Q: What does PET-MAD-S 1.6 (machine-learned potential) give for CaAg4PSb (R3m)?
A: The lowest optical phonon at the zone centre (negative if imaginary) is 47.79 cm⁻¹.

Task: estimate the PBEsol result for BaPbSn2O6 (P4/mmm).
Answer: lowest optical phonon at the zone centre (negative if imaginary) -82.87 cm⁻¹ and mean electronic relative permittivity 5.425